Computed values

## Mg4ZnO5 [C2/m]
HSE06 hybrid DFT results
electronic dielectric constant: 3.22
RI: 1.79
birefringence: 0.004
R (below Eg): 0.081
electronic polarizability: 9.51 Å³ per formula unit

## barium pyroborate (Ba2B2O5) [P21/c]
r2SCAN meta-GGA results
electronic dielectric constant: 2.85
ionic permittivity: 5.95
RI: 1.69
birefringence: 0.085
R (below Eg): 0.066
electronic polarizability: 13.0 Å³ per formula unit